1. Nb3In (P4/mmm): HISS calculated VBM–CBM gap 0.0 eV; vs expt.: Nb3In (Pm-3n): band gap = 0 eV (a metal, no gap)
2. Sn₃AuPd₄Ba₂ (P4̄m2), neutral vacant tin site (4-fold site), 40-atom cell, μ_i = μ_i(pure element): OFR2 (remark: doubtful: it includes the strain energy of another functional's geometry) energy of formation 1.7 eV
3. Rb₃AsS₄ (I4̄3m): TASK hole effective mass (harmonic mean over directions) 2.286 mₑ
4. Ir₆ScSi₄ (P6̄m2), substitutional bismuth on the silicon site (6-fold site), substituted fraction x = 1/12: TM density of states within about 0.4 eV of the Fermi energy 0.368 states/eV per atom
5. Zn₂HfY (P4/mmm): GAM density of states within about 0.4 eV of the Fermi energy 0.689 states/eV per atom
6. (100) RhTi₂Si₂ surface (P4/mbm), 9.1 Å slab: vdW-DF3-opt1 electron work function 4.3 eV
7. (101) YMg₅ surface (P4/mmm), 6.7 Å slab: TM electron work function 3.6 eV
8. (100) La₃B₂N₄ surface (Immm), 7.2 Å slab: HSE06 electron work function 2.8 eV
9. (010) Pb₂Mg₂Se₃Te surface (P1), 10.4 Å slab: HSE06 nearest-neighbor distance averaged over all atoms 2.675 Å, slab thickness between the outermost nuclei 9.133 Å, closest atom–atom distance 2.428 Å
10. (100) Ga₂AuPd₂ surface (P4/mbm), 7.1 Å slab: HSE06 calculated VBM–CBM gap 0.0 eV
11. LaAgCuZn3 (P-6m2), neutral Cu vacancy, 36-atom cell: PBEsol density of states within about 0.4 eV of the Fermi energy 0.502 states/eV per atom
12. Zr₂Ge (P6̄2m): r2SCAN atomic volume 20 Å³ per atom
13. 6R-TaSe₂, substitutional iodine on the selenium site (site 3 of 4), substituted fraction x = 1/16: rVV10 density of states within about 0.4 eV of the Fermi energy 0.483 states/eV per atom
14. (010) HfAs surface (Cmcm), 9.7 Å slab: r2SCAN+SOC density of states within about 0.2 eV of the Fermi energy 0.562 states/eV per atom
15. (010) GaZn₂Ir₃ surface (Cmmm), 19.1 Å slab: r2SCAN nearest-neighbor distance averaged over all atoms 2.583 Å, slab thickness between the outermost nuclei 17.29 Å, closest atom–atom distance 2.550 Å
16. SrAu3Sn3 (Pmmn): PBEsol minimum optical phonon frequency ω_min at the Γ point (imaginary modes negative) 33.58 cm-1